Simulation summary

Calculations on La2SnSe5 [Pbam] with r2SCAN+SOC yield a mean density of states in a window of roughly ±0.4 eV centred on EF of 0.129 states/eV per atom.

Calculations on Ti3W4 [Fmm2, no. 42] with EAM (force field) (remark: doubtful: the cell is unstable against strain in DFT) yield a Hill shear modulus of 65.73 GPa, a modulus of elasticity (Hill average) of 176.7 GPa, a Poisson's ratio (Voigt–Reuss–Hill average) of 0.344, a longitudinal sound velocity vl (polycrystalline) of 4.691 km s⁻¹, a transverse acoustic velocity vT in polycrystalline form of 2.287 km s⁻¹ and an elastic-constant Debye temperature TD of 299.9 K.

With GGA-PBEsol, we obtain for C replacing N in Ba4N2FBr [R-3m, no. 166] (on 1 of 8 sublattice sites) a substitution energy E_sub of 3.81 eV.

Calculations on neutral Au on the Si site in NpAu2Si2 [I4/mmm, no. 139] (25 atoms per supercell) with GGA-PBEsol yield a mean radial displacement of the defect's first coordination shell (positive outward) of 0.114 Å and a maximum host-atom displacement of 0.172 Å.

Calculations on a neutral vacancy on the Cu sublattice (site 2 of 3) in RhPd4Cu5 [P4/mmm, no. 123] (40 atoms per supercell) with r²SCAN yield a mean density of states in a window of roughly ±0.4 eV centred on EF of 0.887 states/eV per atom, a spin polarization near the Fermi level of -23.25 %, a total spin moment per cell of 6.46 Bohr magnetons and a maximum local spin moment of 1.077 Bohr magnetons.

Calculations on HfZr7N8O4 [Imm2, no. 44] with GGA-PBEsol (remark: doubtful: it relaxed to a cell whose proportions differ from the given one's by over 8%) yield a K0 of 158 GPa.

Calculations on Fe3Pd5 [P4/mmm] with r²SCAN yield a magnetization M of 1.39 μB/atom.

With r²SCAN, we obtain for a neutral vacancy on the Sc sublattice (site 2 of 2) in Sc2InGaO6 [R3, no. 146] (40 atoms per supercell, pure elements as reference) a ΔEf of 14.12 eV.

With v2-sregTM, we obtain for P replacing C (site 1 of 4) in ordered Ge1.75Si1.25C [P1, no. 1] (on 1 of 8 sublattice sites) a mean density of states in a window of roughly ±0.4 eV centred on EF of 0.163 states/eV per atom.

Calculations on the (110) facet of Ti2Ru3Ni2Al3 [C2/m, no. 12] (slab thickness = 8.0 Å) with LDA yield a work function Φ of 4.69 eV.

With GGA-PBEsol, we obtain for Au replacing Ni (site 2 of 3) in Y2Ni4ZnAs3 [C222, no. 21] (on 1 of 12 sublattice sites) a mean density of states in a window of roughly ±0.4 eV centred on EF of 0.513 states/eV per atom.

Calculations on the (110) facet of HfTi2Sb [Cmcm, no. 63] (slab thickness = 7.6 Å) with HSE yield a work function Φ of 3.62 eV.